isolated neutral Sr–Zr atom pair, lowest-energy spin-unrestricted solution found / scalar-relativistic r2SCAN / net number of unpaired spins at a separation of 2.2 Å 4
isolated neutral Ca–Cd atom pair, lowest-energy spin-unrestricted solution found / scalar-relativistic r2SCAN / net number of unpaired spins at a separation of 3.25 Å 0.00
isolated neutral As–Tc atom pair, lowest-energy spin-unrestricted solution found / scalar-relativistic Hartree-Fock (remark: unlike r2SCAN's) / net number of unpaired spins at a separation of 0.3 Å 2 / net number of unpaired spins at a separation of 0.8 Å 2 / net number of unpaired spins at a separation of 0.9 Å 2 / net number of unpaired spins at a separation of 1 Å 2 / net number of unpaired spins at a separation of 1.1 Å 2 / net number of unpaired spins at a separation of 1.2 Å 2
pair of neutral W atoms in vacuum, lowest-energy spin-unrestricted solution found / scalar-relativistic r2SCAN (remark: spin-contaminated, so the true ground state's may differ) / net number of unpaired spins at a separation of 1.4 Å 0.00 / net number of unpaired spins at a separation of 1.5 Å 0.00 / net number of unpaired spins at a separation of 2 Å 0.00
an isolated pair of neutral Mo and Ir atoms, lowest electronic state found, spin-unrestricted / scalar-relativistic r2SCAN / net number of unpaired spins at a separation of 1.6 Å 3 / net number of unpaired spins at a separation of 1.8 Å 3 / net number of unpaired spins at a separation of 2 Å 3
isolated neutral Se–Y atom pair, lowest-energy spin-unrestricted solution found / scalar-relativistic r2SCAN / net number of unpaired spins at a separation of 2.2 Å 1
isolated neutral Mg–Cs atom pair, lowest-energy spin-unrestricted solution found / scalar-relativistic LDA (remark: unlike r2SCAN's) / net number of unpaired spins at a separation of 0.9 Å 1
isolated neutral N–Ca atom pair, lowest-energy spin-unrestricted solution found / scalar-relativistic PBE0 (remark: unlike r2SCAN's) / net number of unpaired spins at a separation of 0.2 Å 1
isolated neutral Si–Mn atom pair, lowest-energy spin-unrestricted solution found / scalar-relativistic Hartree-Fock (remark: unlike r2SCAN's) / net number of unpaired spins at a separation of 0.7 Å 3 / net number of unpaired spins at a separation of 0.8 Å 3 / net number of unpaired spins at a separation of 0.9 Å 3 / net number of unpaired spins at a separation of 1 Å 5 / net number of unpaired spins at a separation of 1.1 Å 5 / net number of unpaired spins at a separation of 1.2 Å 5
an isolated pair of neutral Na and Lu atoms, lowest electronic state found, spin-unrestricted / scalar-relativistic LDA (remark: unlike r2SCAN's) / net number of unpaired spins at a separation of 3 Å 0.00
isolated neutral F–Pb atom pair, lowest-energy spin-unrestricted solution found / scalar-relativistic PBE0 (remark: unlike r2SCAN's) / net number of unpaired spins at a separation of 0.35 Å 3 / net number of unpaired spins at a separation of 0.9 Å 1
isolated neutral Co–Cd atom pair, lowest-energy spin-unrestricted solution found / scalar-relativistic r2SCAN / net number of unpaired spins at a separation of 0.7 Å 1 / net number of unpaired spins at a separation of 0.8 Å 1 / net number of unpaired spins at a separation of 1.1 Å 3 / net number of unpaired spins at a separation of 1.3 Å 1 / net number of unpaired spins at a separation of 1.4 Å 1 / net number of unpaired spins at a separation of 1.8 Å 3